Simulation summary

Compound; Space group; Theory; Calculated band-gap energy [eV]; experiment
FeS; P-62m; r²SCAN+rVV10; 0.55; FeS (P-62c): band gap 0.1 eV (p-type)